Simulation summary

At the DFT (r2SCAN) level, RbCdYF6 in P312 (on the lattice of RbCdBiF6) shows a lowest optical phonon at the zone centre (negative if imaginary) of 64.81 cm⁻¹, a mean electronic relative permittivity of 1.951, a long-wavelength refractive index (mean over directions) of 1.397 and a birefringence (extraordinary less ordinary index) of -0.065.
At the DFT (r2SCAN) level, Be2CdSSe2 in Cmc21 shows a lowest optical phonon at the zone centre (negative if imaginary) of 62.93 cm⁻¹.
According to DFT (r2SCAN), RuSbAs in Pmn21 has a lowest optical phonon at the zone centre (negative if imaginary) of 98.88 cm⁻¹.
At the DFT (PBEsol) level, dhcp Pd in P6₃/mmc (+0.8% uniaxial strain parallel to [112̄0]) shows a lowest optical phonon at the zone centre (negative if imaginary) of 55.66 cm⁻¹.
According to DFT (PBEsol), MgZnCdS₃ in P1 has a lowest optical phonon at the zone centre (negative if imaginary) of 52.71 cm⁻¹, a mean electronic relative permittivity of 5.406 and a long-wavelength refractive index (mean over directions) of 2.325.
At the DFT (PBEsol) level, RbAsS2 in Cc (-1% biaxial strain in the (010) plane) shows a lowest optical phonon at the zone centre (negative if imaginary) of 28.53 cm⁻¹, a mean electronic relative permittivity of 4.398 and a long-wavelength refractive index (mean over directions) of 2.097.
At the hybrid DFT (HSE06) level, YMn2Sn2 in I4/mmm (on the lattice of YMn2Ge2) shows a lowest optical phonon at the zone centre (negative if imaginary) of 72.08 cm⁻¹.
According to hybrid DFT (HSE06), Bi2S3 in R-3c (+1.6% uniaxial strain along [0001], other dimensions held) has a lowest optical phonon at the zone centre (negative if imaginary) of 22.92 cm⁻¹.
At the hybrid DFT (HSE06) level, InAl3AsSb3 in Cm shows a lowest optical phonon at the zone centre (negative if imaginary) of 43.77 cm⁻¹.
According to PBEsol+D3(BJ), MgCdSTe in P3m1 (-0.5% uniaxial strain along [0001]) has a lowest optical phonon at the zone centre (negative if imaginary) of 36.55 cm⁻¹.
At the PET-MAD-S 1.6 (machine-learned potential) level, Ge₄SSeTe₂ in R3m (under 3 GPa) shows a lowest optical phonon at the zone centre (negative if imaginary) of 56.41 cm⁻¹.
According to DFT (r2SCAN), Nb₂C in P3̄m1 (under biaxial strain of +2.4% in the (101̄0) plane) has a lowest optical phonon at the zone centre (negative if imaginary) of 147.9 cm⁻¹.
According to rev-vdW-DF2, AlBN2 in Pm (at 2.5 GPa) has a lowest optical phonon at the zone centre (negative if imaginary) of 278.4 cm⁻¹, a mean lattice thermal conductivity at 300 K of 71.55 W/(m K) and a mean lattice thermal conductivity at 300 K with a single isotope of each element of 72.37 W/(m K).
At the DFT (PBEsol) level, AlBNP in P3m1 (-2% uniaxial strain parallel to [11̄00]) shows a lowest optical phonon at the zone centre (negative if imaginary) of 176.6 cm⁻¹, a mean lattice thermal conductivity at 300 K of 206.9 W/(m K), a lattice thermal conductivity across the c axis at 300 K of 247.2 W/(m K), a lattice thermal conductivity along the c axis at 300 K of 126.5 W/(m K) and a mean lattice thermal conductivity at 300 K with a single isotope of each element of 211.7 W/(m K).
At the DFT (r2SCAN) level, CuAu-I ordered In₀.₅Ga₀.₅As (+3% uniaxial strain parallel to [001]) (remark: doubtful: the differences between the cells may be largely numerical noise or rounding) shows a lowest optical phonon at the zone centre (negative if imaginary) of 64.89 cm⁻¹.
At the rVV10 level, Zr3TiSe2Te6 in P2/m (-1% biaxial strain in the (001) plane) shows a lowest optical phonon at the zone centre (negative if imaginary) of 33.85 cm⁻¹.
At the hybrid DFT (HSE06) level, Si4C3Ge in Pmm2 shows a lowest optical phonon at the zone centre (negative if imaginary) of 140.3 cm⁻¹.
According to DFT (LDA), ICl in P2₁/c has a lowest optical phonon at the zone centre (negative if imaginary) of 26.51 cm⁻¹.
According to DFT (r2SCAN), ordered Sn₀.₂₅Si₀.₇₅ in P4̄m2 (under 1 GPa) has a lowest optical phonon at the zone centre (negative if imaginary) of 105.4 cm⁻¹, a mean lattice thermal conductivity at 300 K of 62.78 W/(m K), a lattice thermal conductivity across the c axis at 300 K of 69.31 W/(m K), a lattice thermal conductivity along the c axis at 300 K of 49.71 W/(m K) and a mean lattice thermal conductivity at 300 K with a single isotope of each element of 70.46 W/(m K).
At the PET-MAD-S 1.6 (machine-learned potential) level, ordered Ba₀.₂₅Ca₀.₇₅Pb₂ in R32 shows a lowest optical phonon at the zone centre (negative if imaginary) of -61.93 cm⁻¹.
At the DFT (LDA) level, δ-WC shows a lowest optical phonon at the zone centre (negative if imaginary) of 599.5 cm⁻¹.
According to BLYP+D3(BJ), Na₂CsNbO₄ in I4̄2m (under biaxial strain of -3% in the (001) plane) has a lowest optical phonon at the zone centre (negative if imaginary) of 90.31 cm⁻¹, a mean electronic relative permittivity of 2.997, a long-wavelength refractive index (mean over directions) of 1.731 and a birefringence (extraordinary less ordinary index) of 0.008.
According to DFT (LDA), Ti₂NiAu in P4mm has a lowest optical phonon at the zone centre (negative if imaginary) of 132.6 cm⁻¹.
At the DFT (r2SCAN) level, In₄AlAsSb₄ in R3m shows a lowest optical phonon at the zone centre (negative if imaginary) of 27.98 cm⁻¹, a mean lattice thermal conductivity at 300 K of 11.71 W/(m K), a lattice thermal conductivity across the c axis at 300 K of 13.15 W/(m K) and a mean lattice thermal conductivity at 300 K with a single isotope of each element of 11.79 W/(m K).
At the DFT (PBEsol) level, Ga2STe2 in Imm2 (at 4 GPa) shows a lowest optical phonon at the zone centre (negative if imaginary) of 58.48 cm⁻¹.
At the DFT (r2SCAN) level, Sr₂LuPO₆ in Fm3̄m (starting from the Fm-3m structure) shows a lowest optical phonon at the zone centre (negative if imaginary) of 81.31 cm⁻¹, a mean electronic relative permittivity of 3.817, a long-wavelength refractive index (mean over directions) of 1.954 and a birefringence (extraordinary less ordinary index) of 0.000.
According to DFT (r2SCAN), SnSi₅C₆ in P3m1 has a lowest optical phonon at the zone centre (negative if imaginary) of 97.07 cm⁻¹, a mean lattice thermal conductivity at 300 K of 149.3 W/(m K), a lattice thermal conductivity across the c axis at 300 K of 195.7 W/(m K) and a mean lattice thermal conductivity at 300 K with a single isotope of each element of 186.1 W/(m K).
At the HSE06+D3(BJ) level, TeSe₃O₈ in Ama2 (-3% uniaxial strain parallel to [010]) shows a lowest optical phonon at the zone centre (negative if imaginary) of 28.13 cm⁻¹.
At the EAM (force field) level, TaMo4 in R-3m shows a lowest optical phonon at the zone centre (negative if imaginary) of 147.7 cm⁻¹.
At the DFT (PBEsol) level, chalcopyrite CuInSe₂ in I4̄2d shows a lowest optical phonon at the zone centre (negative if imaginary) of 56.34 cm⁻¹, a mean lattice thermal conductivity at 300 K of 7.608 W/(m K), a lattice thermal conductivity across the c axis at 300 K of 7.616 W/(m K) and a mean lattice thermal conductivity at 300 K with a single isotope of each element of 7.671 W/(m K). Experimentally, it has a thermal conductivity of 3.7 W/(m K) (298 K) and a thermal conductivity of 0.086 W/(cm K) (chalcopyrite).
According to DFT (r2SCAN), InGaAl₂P₄ in Pmm2 has a lowest optical phonon at the zone centre (negative if imaginary) of 78.32 cm⁻¹, a mean lattice thermal conductivity at 300 K of 32.07 W/(m K) and a mean lattice thermal conductivity at 300 K with a single isotope of each element of 32.38 W/(m K).
According to hybrid DFT (HSE06), ordered Sr₀.₂₅Ca₀.₇₅S in P4/mmm (ε = +1.5% along [110], all other strain components zero) has a lowest optical phonon at the zone centre (negative if imaginary) of 74.38 cm⁻¹.